First-principles data

compound  space group  system  theory  remark  result
gaseous GeH3(iPr)  -  name: isopropylgermane  binary-encounter-Bethe (BEB) theory on G0W0 levels//ωB97X-D3(BJ)  not checked against measurements  electron-impact ionization rate coefficient (Maxwellian electrons, kT = 2 eV) 2.7e-16 m³/s; electron-impact ionization rate coefficient (Maxwellian electrons, kT = 3 eV) 2.5e-15 m³/s; electron-impact ionization rate coefficient (Maxwellian electrons, kT = 5 eV) 1.8e-14 m³/s; electron-impact ionization rate coefficient (Maxwellian electrons, kT = 10 eV) 9.7e-14 m³/s
α-cristobalite SiO$_{2}$(101) slab with single (Q3) silanols at a coverage of 4.9 nm⁻²  -  N atom (in a molecule with no bond to the surface; bonded to 2 C and W; accepting an H bond from O; one of 2 alike) of intact adsorbed W(NtBu)2(NMe2)2, coverage 0.61 per nm²  HSE06 ΔSCF on r2SCAN+rVV10 geometries  its lab check passed, but had no case like this  core-level N 1s binding energy (from the vacuum level of the adsorbate-free surface, calibrated to one measured line) 403.97 eV
transition state of the gas-phase reaction Al(CH3CH(CH3)O)(CH3)2 + Si(NH2)(OSiH3)3 → Al(CH3CH(CH3)O)(CH3)(NH2) + Si(CH3)(OSiH3)3  -  singlet path; second reactant: a molecular model of an amino group on oxide; surface modeled: silicon oxynitride  ωB97X-D3(BJ)  -  magnitude of the imaginary frequency 60 cm-1; Al-Si distance (additional bond between the two reactants) 2.65 Å; Al-Si Mayer bond order (additional bond between the two reactants) 0.20; total Hirshfeld charge on the first reactant's atoms 0.19 e
bilayer of GaSe-type Ga2SSe (S-Ga-Ga-Se from the bottom) on ZrS2 in AbC BaaB stacking  -  sites lettered from the bottom, anions in capitals, strained to a common lattice  r2SCAN+rVV10  not checked against measurements  valence band maximum relative to the vacuum above (at 0.17 of the way from Γ to K) -6.059 eV; share of the valence band maximum on layer 1 from the bottom 10 %; share of the valence band maximum on layer 2 from the bottom 90 %; conduction band minimum relative to the vacuum above (at M) -5.099 eV; share of the conduction band minimum on layer 1 from the bottom 99 %; share of the conduction band minimum on layer 2 from the bottom 1 %
H$_{2}$O on Cp-precovered Ir(111) (1.9 Cp/nm²)  -  1.61 nm² cell  RPBE//rev-vdW-DF2  the same calculation in rev-vdW-DF2 missed its lab check on clean surfaces; the layer rearranges into a lower form than its reference  adsorption energy (negative if bound) 0.06 eV
step Si$_{2}$H$_{6}$* → SiH$_{3}$SiH$_{2}$* + H* on hfac-precovered Rh(211) (1.7 hfac/nm²)  -  1.78 nm² cell, hfac: hexafluoroacetylacetonate  harmonic transition-state theory on optB88-vdW//rev-vdW-DF2  the same calculation in rev-vdW-DF2 missed its lab check on clean surfaces' barriers; the layer has a lower arrangement that the search missed; the search may have missed a lower arrangement of the layer; the saddle is mainly another motion than the bond's breaking  log10 of the reaction probability per collision from the gas (300 °C, if the layer doesn't block it) -2.0
Si3Ge (P-4m2) with Bi on 3.12% of the Ge sites (3.8×10²⁰ cm⁻³)  -  ordered alloy, periodic array of neutral dopants, at the undoped r2SCAN lattice, no spin-orbit coupling  LAK on r2SCAN geometries  not checked against measurements  number of free electrons per dopant 1
GeSe$_{2}$ (amorphous)  -  reaction Se-Se + HBr → Se-Br + H-Se of one molecule with one Se-Se bond, at one 2.34 Å bond picked as typical, with the attacked Se bonded to 1 Se and 1 Ge, and the leaving Se to 1 Se and 1 Ge at an angle of 102° to the bond  PBE0-D3(BJ) on r2SCAN+rVV10 geometries  not checked against measurements; a learned potential made the glass  energy of the molecule beside the bond before it reacts (relative to the free gas and the empty glass) -0.58 eV
2Ga+1Al-backed N dangling-bond trap near Si$_{3}$N$_{4}$ on polar-face Al$_{0.25}$Ga$_{0.75}$N  -  0.9 Å into the Al0.25Ga0.75N from interface 2, the N face, (000-1), of Al0.25Ga0.75N against Si3N4, total charge +1, reaction: N-H + H on an anion → bare N + H2  HISS  one path at one site in one model; a lower spin state wasn't relaxed; not checked against measurements  forward barrier 6.06 eV
an extra Cr atom in amorphous Si3N4  -  Fermi level at mid-gap  HSE06 on r2SCAN geometries  not checked against measurements; a learned potential made the glass; no lower charge was tried; the guest binds to a flaw of the glass in some cells  most stable charge state 0.00 e
sapphire (Al$_{2}$O$_{3}$)  -  Zn$_{Al}$–Vac$_{Al}$ center, in its lowest form at each charge  HSE  the spin is unsure; not checked against measurements  transition level above valence band (-1/-2) 1.81 eV; pressure coefficient of the transition level's height above the valence band (-1/-2) 6 meV/GPa; pressure coefficient of the transition level's depth below the conduction band (-1/-2) 46 meV/GPa
amorphous Ga-Zn oxide (Ga:Zn = 2:1)  -  O atom (neighbours Ga at 1.90 Å (which has 4 O), Ga at 1.91 Å (4 O), Zn at 1.97 Å (4 O), Zn at 2.14 Å (5 O)), defect-free, quenched sample 6, 1 eV broadening, energy scale calibrated to ZnO's measured peak  r2SCAN with half a core hole  such values missed their lab check; a learned potential made the glass  onset of the O K-edge absorption (where the cross-section reaches 0.25 Mb) 533.28 eV; centroid of the O K-edge absorption (over 528 to 548 eV) 539.17 eV; peak energy of the O K-edge absorption (1st of 3 peaks) 535.8 eV; peak energy of the O K-edge absorption (2nd of 3 peaks) 538.3 eV; peak energy of the O K-edge absorption (3rd of 3 peaks) 544.2 eV
Mg at the Cu(111)/B1-TaN(111) CSL interface (Ta termination)  -  one solute atom per 0.72 nm², matched at 13:9 surface cells, rotated by 13.9°, TaN strained by -2.3% and -2.3%  r²SCAN  not checked against measurements; an idealized interface, with no sites tried inside the TaN; the partner has distorted; the conductor would break within itself first  free-surface segregation energy from a substitutional site in bulk Cu (negative if bound) (solute on the TaN fracture surface) -0.71 eV
GaSb(110) surface without adsorbates  -  reaction N (adatom) + Sb (top layer) → N (top layer) + Sb (adatom) (incorporation of an adatom), 1.58 nm² cell  HSE06-D3(BJ)//r2SCAN+rVV10  not checked against measurements; includes a rearrangement of the surface  incorporation energy (negative if favourable) -0.88 eV
splitting of the Si–Si linkage of SiH$_{3}$-SiH$_{3}$ (a cluster representing silicon) by NH$_{3}$ dissolved in water  -  3 further explicit waters, etchant at 1 mol/L, direct path with no adduct  DLPNO-CCSD(T)/CBS//B3LYP-D4 plus ωB97M-V/SMD solvation  this method missed its lab check; the change with temperature is unreliable; rough, as its top isn't a saddle  log10 of the Eyring rate per bond in s⁻¹ (80 °C, 1 mol/L of etchant) -10.8
one In atom adsorbed on θ-TaN(0001) with NH occupying every site of the next N layer  -  -  transition-state theory on r2SCAN+rVV10 with rev-vdW-DF2's prefactor  this method missed its lab check on barriers; the program warned about an electronic state; the slab's magnetism may be an artefact; an idealized termination  rate per path of hopping in the easiest direction (25 °C) 9.3e+09 s⁻¹; rate per path of hopping in the easiest direction (100 °C) 2.7e+10 s⁻¹; rate per path of hopping in the easiest direction (250 °C) 9.3e+10 s⁻¹
ordered In$_{0.5}$Al$_{0.5}$P  P$\bar{4}$m2  Ag$_{i}$ defect  r²SCAN  -  Bader charge of the Ag atom (defect charge +1) 0.14 e; Bader charge of the Ag atom (defect charge -1) 0.00 e
a-In–Ga–Zn–O with cation ratio In:Ga:Zn = 2:1:3  -  19 O atoms (those within 4 Å of the defect) at an O vacancy holding two H (charge 0; as two H on metals; the missing O was bonded to 3 In and 1 Zn; nearest metals In at 2.0 Å, In at 2.1 Å, Zn at 2.5 Å, In at 2.6 Å and Zn at 3.2 Å)  r²SCAN  not checked against measurements; a learned potential made the glass  mean initial-state O 1s binding-energy shift (relative to the same atoms without the defect) 0.07 eV
w-AlN  -  Be$_{Al}$–C$_{N}$ center, charge +1, spin 1/2, about Cs symmetry, nucleus: N with 1 C at 1.53 Å, 1 Be at 1.68 Å and 2 Al at 2.02 Å, 1.53 Å from the atom with the most spin  HSE  this charge is never the stable one  net p spin on the atom (in its PAW sphere) 0.075 electrons
gas-phase dissociative ionization e⁻ + BBr3(NHMe2) → BBr2(NHMe2) + Br⁺ + 2 e⁻  -  -  B2GP-PLYP-D3(BJ)//ωB97X-D3(BJ)  not checked against measurements  thermochemical threshold energy at 0 K 15.77 eV
oxygen vacancy close to the interface between amorphous SiO$_{2}$ and ($\bar{2}$01) β-Ga$_{2}$O$_{3}$  -  1.7 Å into the β-Ga2O3 from interface 1, at a site bonded to 3 Ga  HSE  one site in one model; this method missed its lab check  isotropic Ga-69 hyperfine coupling of the atom with the most spin (charge state +1) 5528.7 MHz
cassiterite (SnO$_{2}$)  -  Ru$_{Sn}$ defect, charge +1, spin 3/2, about D2h symmetry, nucleus: O with 3 Sn at 2.05 to 2.07 Å, 3.62 Å from the atom with the most spin, mean of 4 alike  r2SCAN on HSE06 geometries  -  quadrupole coupling eQVzz/h of ¹⁷O 6.49 MHz; net spin on the atom (in its Voronoi cell) 0.002 electrons
hydroxylated monoclinic HfO2(-111), with 2.3 terminal OH and 2.3 bridging OH per nm²  -  reaction O-H* + BCl3 → O-BCl2* + HCl (first ligand exchange), 1.31 nm² cell  rev-vdW-DF2//r2SCAN+rVV10  not checked against measurements; includes a rearrangement of the surface; other bonds change too  adsorption energy before reaction (negative if bound) -2.11 eV
La_Zr–V_O complex at the 180° (100) domain wall in orthorhombic Pca2_1 ZrO$_{2}$  -  with the tetragonal pattern reversed and the polar layers in register, charge +1, defect at (0, 0, 0) and (-0.25, -0.25, 0.25) of the non-polar parent's cell, 3-fold O site, one defect per 51 Å² of wall  r2SCAN+rVV10  -  shortest bond of La (at its best place at the wall) 2.26 Å; Bader charge of La (at its best place at the wall) 2.13 e; shortest bond of La (in its preferred domain) 2.28 Å; Bader charge of La (in its preferred domain) 2.11 e